According to r²SCAN, trilithium tantalate (Pmn21, no. 31) has a field gradient Vzz (Ta) of 13.3 ×10²¹ V/m², a field gradient's asymmetry (Ta) of 0.28, a quadrupole coupling size (Ta) of 1018 MHz and a highest NQR line (Ta) of 216 MHz.